Simulation summary

At the r²SCAN+rVV10 level, K₈HBr₃Cl₄ (space group R3̄m) shows a mean Bader basin volume (K) of 22.1 Å³, a mean Bader basin volume (H) of 29.1 Å³, a mean Bader basin volume (Br) of 45.9 Å³ and a mean Bader basin volume (Cl) of 40.0 Å³. According to r²SCAN+U, PuTl₆Br₈ (space group P3̄1m) has a mean Bader basin volume (Tl) of 32.7 Å³, a mean Bader basin volume (Pu) of 23.7 Å³ and a mean Bader basin volume (Br) of 37.4 Å³. At the DFT-r2SCAN level, PdCa₄ (space group I4₁/amd) shows a mean Bader basin volume (Ca) of 25.5 Å³ and a mean Bader basin volume (Pd) of 62.4 Å³. According to DFT-r2SCAN, Ca2LaVN4 (space group Pmn21) has a mean Bader basin volume (Ca) of 13.4 Å³, a mean Bader basin volume (La) of 21.9 Å³, a mean Bader basin volume (V) of 8.3 Å³ and a mean Bader basin volume (N) of 18.9 Å³. According to DFT-r2SCAN, Ag₃O (space group P3̄1m) has a mean Bader basin volume (Ag) of 16.8 Å³ and a mean Bader basin volume (O) of 10.6 Å³. According to DFT-r2SCAN, NbCaF₇ (space group P2₁/m) has a mean Bader basin volume (Ca) of 11.8 Å³, a mean Bader basin volume (Nb) of 8.4 Å³ and a mean Bader basin volume (F) of 12.6 Å³. According to r²SCAN+rVV10, K₆Te₂Se (space group Immm) has a mean Bader basin volume (K) of 25.3 Å³, a mean Bader basin volume (Te) of 70.4 Å³ and a mean Bader basin volume (Se) of 57.4 Å³. At the r²SCAN+rVV10 level, Ca₃Cs₂Br₈ (space group C2/m) shows a mean Bader basin volume (Cs) of 39.3 Å³, a mean Bader basin volume (Ca) of 13.8 Å³ and a mean Bader basin volume (Br) of 43.7 Å³. According to r²SCAN+U, Mn₃Ni₃Li₄Te₂O₁₆ (space group Cm) has a mean Bader basin volume (Li) of 3.0 Å³, a mean Bader basin volume (Ni) of 8.7 Å³, a mean Bader basin volume (Mn) of 7.5 Å³, a mean Bader basin volume (Te) of 8.9 Å³ and a mean Bader basin volume (O) of 13.0 Å³. According to DFT-r2SCAN, Ir₄Rh (space group R3̄m) has a mean Bader basin volume (Rh) of 13.3 Å³ and a mean Bader basin volume (Ir) of 14.3 Å³. At the DFT-r2SCAN level, Sr4HgSn2 (space group R-3m) shows a mean Bader basin volume (Sr) of 23.6 Å³, a mean Bader basin volume (Hg) of 37.6 Å³ and a mean Bader basin volume (Sn) of 63.5 Å³. According to r²SCAN+rVV10, FrCl₄ (space group P1) has a mean Bader basin volume (Fr) of 42.2 Å³ and a mean Bader basin volume (Cl) of 30.2 Å³.